chalcopyrite magnesium silicon nitride (I-42d), (1 1 0)-oriented surface, 6.5 Å film
functional: HSE06@PBE
theoretical band gap: 3.65 eV
experiment: bulk MgSiN2 (Pna21): band gap 5.6 eV (X-ray emission and absorption)

InKTe2 (I4/mcm), (1 0 1)-oriented surface, 11.1 Å film
functional: DFT (PBE)
theoretical band gap: 1.24 eV

ZnCsBP2O8 (P-1)
functional: PBE0@PBE
theoretical band gap: 8.10 eV

ordered InTe0.5Se0.5 (C2/m), atomically thin sheet, 2 layers
functional: HSE06@PBE
theoretical band gap: 1.59 eV